Computed values

Formula & Case & Theory & Remark & d_min(O_ads-Ti_surf) [Å] & Shortest O-H···O hydrogen bond length, from the adsorbate's H to the acceptor [Å] & Largest change in O-H bond length on adsorption [Å] & Largest change in P-O bond length on adsorption [Å] & Largest change in P-C bond length on adsorption [Å] \\
\hline
BuPO3H2 adsorbed on TiN(111), with a full layer of O in the places of the next N & coverage 0.68 per nm², intact & r2SCAN+rVV10 & an idealized termination; at best metastable, as a reacted form is lower in r2SCAN+rVV10; a bond of the surface opens & 1.91 & 1.44 & 0.090 & 0.073 & -0.013 \\